formula	theory	result
cubic RuAl (110) on cubic ScPdSb (110), lattice match 2	r²SCAN+rVV10	shortest interatomic distance across the interface 2.47 Å; interface dipole (ID) 0.749 eV
Fddd TiSi2(010) on P42/nmc HfO2(001)	r²SCAN+rVV10	shortest interatomic distance across the interface 1.80 Å; interface dipole (ID) 0.159 eV
tetragonal PbTiO3 (100) on cubic Si (111), lattice match 3	r²SCAN+rVV10	shortest interatomic distance across the interface 1.68 Å
trigonal ZrSe2 (0001) on cubic Si (111), lattice match 2	r²SCAN+rVV10	shortest interatomic distance across the interface 2.40 Å
Fm-3m Ir(111) on R3m MoS2(0001)	r²SCAN+rVV10	shortest interatomic distance across the interface 2.35 Å; interface dipole (ID) 0.648 eV
P42/mnm IrO2(110) on I41/amd Mg2NF(001)	r²SCAN+rVV10	shortest interatomic distance across the interface 1.87 Å; interface dipole (ID) 2.19 eV
hexagonal Mg (0001) on orthorhombic InGaN2 (010) [wurtzite (10-10)], lattice match 3	r²SCAN+rVV10	shortest interatomic distance across the interface 2.03 Å; interface dipole (ID) -0.382 eV
trigonal MgO2H2 (0001) on cubic Si (100), lattice match 2	r²SCAN+rVV10	shortest interatomic distance across the interface 2.53 Å; interface dipole (ID) -0.632 eV
hexagonal WC (10-10) on tetragonal Si3Ge (210) [diamond structure (310)]	r²SCAN+rVV10	shortest interatomic distance across the interface 1.86 Å; interface dipole (ID) 1.00 eV
bcc Mo (100) on tetragonal Ba2SnO4 (001)	r²SCAN+rVV10	shortest interatomic distance across the interface 1.90 Å; interface dipole (ID) 3.13 eV
cubic Fe (110) on hexagonal Cr2AlC (0001)	r²SCAN+rVV10	shortest interatomic distance across the interface 2.32 Å
cubic KNiF3 (100) on cubic ZnAl2O4 (100)	r²SCAN+rVV10	shortest interatomic distance across the interface 1.73 Å; interface dipole (ID) -2.33 eV
Pm-3m YMg(110) on Fm-3m SrO(100)	r²SCAN+rVV10	shortest interatomic distance across the interface 2.27 Å; interface dipole (ID) 3.65 eV
rhombohedral Ba2BiSbO6 (01-12) on cubic Si (100)	r²SCAN+rVV10	shortest interatomic distance across the interface 1.66 Å
tetragonal WO3 (001) on cubic GaP (100)	r²SCAN+rVV10	shortest interatomic distance across the interface 1.88 Å; interface dipole (ID) 0.111 eV
tetragonal TaMoN (001) on half-Heusler NbFeSb (100)	r²SCAN+rVV10	shortest interatomic distance across the interface 1.86 Å; interface dipole (ID) -1.16 eV